Calculated properties

Calculations on Pd/Co(0001) (single adatom) with transition-state theory on r2SCAN+rVV10 with RPBE's prefactor (remark: this method missed its lab check on barriers; only a scale, as the barrier is under 3 kT) yield a rate per path of hopping in the easiest direction (250 °C) of 1.5e+11 s⁻¹ and a rate per path of hopping in the easiest direction (400 °C) of 2.5e+11 s⁻¹.
Calculations on a single Cu adatom on Cu(100) with a quarter monolayer of O with transition-state theory on RPBE with r2SCAN+rVV10's prefactor (remark: not checked against measurements; the added element's arrangement is assumed) yield a rate per path of hopping in the easiest direction (25 °C) of 20 s⁻¹, a rate per path of hopping in the easiest direction (100 °C) of 3700 s⁻¹, a rate per path of hopping in the easiest direction (250 °C) of 1.5e+06 s⁻¹ and a rate per path of hopping in the easiest direction (400 °C) of 4e+07 s⁻¹.